Calculated properties

DFT-HSE06 gives C14H14ClN (space group P-1) a computed band gap of 3.8 eV.

DFT-r2SCAN gives PtTi3Te6 (space group R-3) a resistivity times mean free path along worst axis of 37.1 ×10⁻¹⁶ Ω m².

r2SCAN+U predicts that AgNpO2(SeO3) (silver neptunyl(V) selenite) (space group P-1) has a net moment of 0.2 μB per atom.

r2SCAN+rVV10 gives Cd1 Na2 S1 Te1 (space group P3m1) an electron mass (in the ab plane) of 0.15 m_e and an electron mass (along c) of 0.24 m_e.

DFT-r2SCAN predicts that Hf2 Ir3 Zn2 (space group C2/m) has a permittivity at 633 nm (ε1) of 9.3 and a permittivity at 633 nm (ε2) of 20.

r2SCAN+rVV10 gives ordered MnSe1.5S0.5 (space group Pm) (remark: metallic, and in good metals electrons carry most of the heat) a bulk over shear modulus of 1.75, a longitudinal sound speed of 3.51 km/s, a transverse sound speed of 2.00 km/s, a mean sound speed of 2.22 km/s, a Debye temperature of 243 K and a minimum lattice thermal conductivity of 0.56 W/(m K).

DFT-r2SCAN gives SrZnV2O7 (space group P21/c) an electrons per atom (filled shells, Zn 3d) of 9.9, a band centre from the valence band top (filled shells, Zn 3d) of -4.12 eV, an electrons per atom (filled shells, V 3d) of 2.9, a band centre from the valence band top (filled shells, V 3d) of -3.17 eV, an electrons per atom (filled shells, O 2p) of 4.9 and a band centre from the valence band top (filled shells, O 2p) of -2.22 eV.

DFT-HSE06 gives BaSe2 (barium diselenide) (space group I4/mmm) a computed band gap of 2.0 eV.

DFT-HSE06 predicts that Au1 Cs4 I3 (space group Cmmm) has a computed least direct gap of 4.04 eV, a computed band gap with spin-orbit coupling of 3.94 eV and a computed least direct gap with spin-orbit coupling of 3.99 eV.

DFT-r2SCAN predicts that Ga1 Mg1 Rh1 (space group I4mm) has a site moments (Rh) of 0.26 μB.

r2SCAN+rVV10 gives Bi2 Br2 Se1 Te1 (space group P3m1) a field gradient Vzz (Te) of -1.27 ×10²¹ V/m², a field gradient's asymmetry (Te) of 0.00, a field gradient Vzz (Se) of -7.16 ×10²¹ V/m² and a field gradient's asymmetry (Se) of 0.00.

DFT-r2SCAN gives Ag1 Ca4 Rh2 (space group I4/mmm) a states at the Fermi level per eV per atom of its element (Ca 3d) of 0.35, a states at the Fermi level per eV per atom of its element (Rh 4d) of 0.30 and a states at the Fermi level per eV per atom of its element (Ag 4d) of 0.021.

DFT-r2SCAN predicts that Ag4 Al7 (space group C2/m) has a colour CIELAB (L*) of 91, a colour CIELAB (a*) of 0.00, a colour CIELAB (b*) of 0.00 and a colour CIELAB (C*) of 0.00.

r2SCAN+rVV10 shifted to the HSE06 gap gives RbPbTaS4 (space group P21/m) an onset of direct absorption at 1 per μm of 3.44 eV, a computed onset above band gap of 0.14 eV, an onset of direct absorption at 10 per μm of 3.60 eV, a direct absorption at 589 nm of 0.00 per μm and an efficiency of an ideal solar cell 0.5 μm thick by direct absorption of 1.4 %.

r2SCAN+U gives Cl8 Na2 Np1 Pu1 (space group P2/m) a nearest neighbours (Pu–Cl) of 2.68 Å, a nearest neighbours (Np–Cl) of 2.71 Å and a nearest neighbours (Na–Cl) of 2.79 Å.

DFT-r2SCAN gives Li3 Pu2 S6 Ti1 (space group C2/m) a net moment of 0.9 μB per atom.

DFT-HSE06 predicts that F12 Rb6 Tc1 (space group P-1) has a computed gap of one spin of 2.18 eV.

DFT-HSE06 predicts that Cl8 Ge2 Mn1 Tl1 (space group P-1) has a sizes of the largest moments within atomic spheres (Mn) of 3.71 μB.

DFT-r2SCAN predicts that Au8 Ge3 La3 (space group C2/m) has a plasma frequency of 3.34 eV, a rms Fermi velocity of 4.92 ×10⁵ m/s, a resistivity times mean free path of 23.1 ×10⁻¹⁶ Ω m², a lowest plasma frequency of 2.86 eV, a highest plasma frequency of 3.75 eV and a resistivity times mean free path along best axis of 18.1 ×10⁻¹⁶ Ω m².

DFT-r2SCAN predicts that PtP2O7 (platinum pyrophosphate) (space group P2_1/c) has a shear modulus of 48.3 GPa, a Young's modulus of 123 GPa, a Poisson ratio of 0.27, a density of 5.02 g/cm³, a hydrostatic bulk modulus of 85.2 GPa and a universal anisotropy index of 1.9. As measured, PtP2O7 (phase not stated) has a density of 4.85 g/cm³.

DFT-r2SCAN predicts that Bi3 Cu1 S5 (space group C2/m) has an electron density of states mass of 0.43 m_e, an effective density of conduction states at 300 K of 7.2e+18 per cm³, a distance to the next conduction band of 0.23 eV, a hole mass of 0.95 m_e, a hole density of states mass of 1.2 m_e and an effective density of valence states at 300 K of 3.4e+19 per cm³.

DFT-r2SCAN predicts that Pd1 Rh1 Sn2 Sr1 (space group P4/nmm) has a reflectance (450 nm) of 39 %, a reflectance (550 nm) of 61 %, a reflectance (633 nm) of 61 % and a reflectance (650 nm) of 62 %.

DFT-r2SCAN predicts that MgSc4S5 (space group I4/m) has an energy of formation of -2.0 eV per atom.

DFT-r2SCAN gives Ca1 Cu5 (space group P6/mmm) an elastic constant (C11) of 148 GPa, an elastic constant (C12) of 72.4 GPa, an elastic constant (C13) of 76.9 GPa, an elastic constant (C33) of 197 GPa and an elastic constant (C44) of 45.0 GPa.

DFT-r2SCAN predicts that Al1 Fe1 Nb1 Ni1 (space group F-43m) has an absorption of a small sphere in water (400 to 700 nm) of 8.1 μm²/μm³ and an absorption of a small sphere in water (700 to 1350 nm) of 2.8 μm²/μm³.

r2SCAN+rVV10 gives At1 H1 Yb1 (space group P4/nmm) a mean Bader basin volume (Yb) of 17.1 Å³, a mean Bader basin volume (H) of 9.2 Å³ and a mean Bader basin volume (At) of 45.7 Å³.

r2SCAN+rVV10 gives Au1 Rb1 S1 (space group Cmcm) a mean Bader charge (Rb) of 0.81 e, a mean Bader charge (Au) of -0.06 e and a mean Bader charge (S) of -0.76 e.

DFT-r2SCAN gives Ag1 Mg3 (space group Pmmn) a nearest neighbours (Mg–Ag) of 2.97 Å and a nearest neighbours (Mg–Mg) of 2.97 Å.

DFT-HSE06 gives EuAgSb (space group P63/mmc) a computed band gap of 0.0 eV.

DFT-r2SCAN predicts that Ag3 Al1 Au4 (space group P4/mmm) has an elastic constant (C11) of 151 GPa, an elastic constant (C12) of 110 GPa, an elastic constant (C13) of 121 GPa, an elastic constant (C33) of 145 GPa, an elastic constant (C44) of 45.5 GPa and an elastic constant (C66) of 29.4 GPa.

DFT-HSE06 predicts that Ba3 Er2 F2 O5 (space group I4/mmm) (remark: 4f levels left out) has a computed least direct gap of 5.21 eV.

r2SCAN+rVV10 predicts that Sc3Bi2Te (space group C2/m) has a shear modulus of 39.6 GPa, a Young's modulus of 99.2 GPa, a Poisson ratio of 0.25, a density of 7.17 g/cm³, a hydrostatic bulk modulus of 66.7 GPa and a universal anisotropy index of 1.0.